formula & symmetry & theory & remark & formation energy [eV per atom] \\
\hline
IrCo$_{7}$ & Fmmm & PBEsol & - & 0.04 \\
Hg2H & P-3m1 & PBEsol & - & 0.38 \\
CO2 & Ima2 & PBE+D3 & doubtful: it includes the strain energy of another functional's geometry & -0.85 \\
Ta$_{2}$HfC$_{3}$ & Immm & r2SCAN & - & -0.91 \\
MgCd$_{2}$S$_{2}$Se & P3m1 & LDA & - & -0.89 \\
MgAuP & P-62m & WC & doubtful: it includes the strain energy of another functional's geometry & -0.34 \\
CaTaTe$_{3}$ & P6$_{3}$/mmc & PBEsol & - & -0.53 \\
In2AlAs3 & I-4m2 & r2SCAN & - & -0.46 \\